Calculated properties

[r2SCAN+U] O7SrV3 in Pmmn, no. 59: electron effective mass along the a axis = 5.2 m_e, m_e* along c = 14 m_e, m_e* along b = 28 m_e
[hybrid DFT (HSE06)] InKMgP2 in C2/m, no. 12: calculated lowest direct bandgap = 1.84 eV, calculated energy gap including spin-orbit interaction = 1.82 eV
[DFT (r2SCAN)] Sc6P3TeS2 in C2/m: E_f = -1.80 eV/atom
[DFT (r2SCAN)] FeW3 in Cmmm, no. 65: W 5d partial density of states at the Fermi level per eV per W atom = 0.42, Fe 3d partial density of states at the Fermi level per eV per Fe atom = 0.41
[DFT (r2SCAN)] AlFe4Ge in C2/m, no. 12: Al magnetic moment = -0.08 μB
[DFT (r2SCAN)] Cu3Si in Imm2, no. 44 (remark: metallic, and in good metals electrons carry most of the heat): Wiedemann–Franz estimate of κ_e at T = 300 K = 110 W/m·K, ratio of bulk modulus to shear modulus = 2.59, longitudinal wave velocity = 5.62 km/s, shear sound velocity = 2.84 km/s, Debye-averaged speed of sound = 3.18 km/s, Debye temp. = 418 K, glass limit of κ_lat = 1.2 W/m·K
[DFT (r2SCAN)] Ag2Au2Al in Cmc21: calculated band gap E_g = 0.00 eV
[r2SCAN+U] CoCs2F6K in Immm, no. 71: cesium 5p occupation number per atom = 6.0, mean energy of the filled cesium 5p states measured from the valence band edge = -5.19 eV, potassium 3p occupation number per atom = 6.0, mean energy of the filled potassium 3p states measured from the valence band edge = -10.26 eV, cobalt 3d occupation number per atom = 6.6, mean energy of the filled cobalt 3d states measured from the valence band edge = -4.20 eV
[DFT (r2SCAN)] Am3Mg2O14Sb3 in R-3m, no. 166: effective DOS N_v (T = 300 K) = 1.8e+20 per cm³, splitting between the top valence band and the next same-spin band = 0.00 eV, energy distance to the opposite-spin VBM = 2.81 eV
[r2SCAN+rVV10] InSe6Y3 in Cmc21, no. 36: convex hull distance ΔE_hull = 16 meV atom⁻¹, atomization energy per atom = 4.99 eV/atom, volumetric mass density = 5.35 g/cc
[DFT (r2SCAN)] As4Ca2IrRh3 in P-4m2, no. 115: reflectance at 450 nm = 42 %, reflectance at 550 nm = 48 %, reflectance at 633 nm = 58 %, reflectance at 650 nm = 59 %
[hybrid DFT (HSE06)] Rb3SmTb2S6 in C2/m (remark: 4f levels left out): calculated band gap E_g = 3.16 eV
[DFT (r2SCAN)] CaHfLa2O6 in R3, no. 146: hole effective mass in the ab plane = 2.4 m_e, hole effective mass along c = 14 m_e
[r2SCAN+rVV10] Bi2K2Rb2Zn in R-3m, no. 166: magnitude of the K quadrupole coupling constant = 0.765 MHz, highest zero-field quadrupole resonance frequency of the K nuclei = 0.382 MHz, principal component of the electric field gradient at the zinc site = -13.6 ×10²¹ V/m², η_Q(Zn) = 0.00, magnitude of the Zn quadrupole coupling constant = 40.2 MHz, highest zero-field quadrupole resonance frequency of the Zn nuclei = 12.1 MHz
[DFT (r2SCAN)] ordered CuIn0.5Ga0.5S2 in I-42m, no. 121: hole effective mass in the ab plane = 0.77 m_e, hole effective mass along c = 1.1 m_e
[r2SCAN+U] AsCu2O7V in Cm, no. 8: ⟨μ_spin(Cu)⟩ including induced moments = 1 μB
[DFT (r2SCAN)] HfTi2V in P4/mmm, no. 123: L* value = 75, CIELAB red-green coordinate a* = 1, b* = 0.00, chroma (C*_ab) = 1
[r2SCAN+rVV10] Cu2Se in C2/m, no. 12: ratio of absorption cross-section to particle volume for a small sphere suspended in water at wavelengths of 400 to 700 nm = 14 μm²/μm³, ratio of absorption cross-section to particle volume for a small sphere suspended in water at wavelengths of 700 to 1350 nm = 2.6 μm²/μm³
[DFT (r2SCAN)] AuPd6Zn5 in Immm, no. 71: calculated energy gap including spin-orbit interaction = 0.00 eV
[r2SCAN+U] B2Ba2CuO6 in C2/m, no. 12: mean-field ordering temperature = 151 K, asymptotic Curie temperature = -150 K, energy width of the spin-wave spectrum = 78 meV, spin-wave velocity along the fastest direction = 60 km/s
[DFT (r2SCAN)] AgO6RuV in C2/c, no. 15: AFM–PM transition temperature T_N = 267 K, mean-field ordering temperature = 345 K, asymptotic Curie temperature = -104 K, energy width of the spin-wave spectrum = 336 meV, spin-wave velocity along the fastest direction = 38 km/s, slowest spin-wave velocity v_sw = 24 km/s
[DFT (r2SCAN)] KCeF5 in Immm: E_f = -3.69 eV/atom
[DFT (r2SCAN)] FeNi2 in Immm: Fe magnetic moment = 3.03 μB, Ni magnetic moment = 0.71 μB
[DFT (r2SCAN)] F6HgSr2 in Immm, no. 71: convex hull distance ΔE_hull = 7 meV atom⁻¹, atomization energy per atom = 4.39 eV/atom, volumetric mass density = 5.82 g/cc, DFT+SOC formation energy = -3.350 eV/atom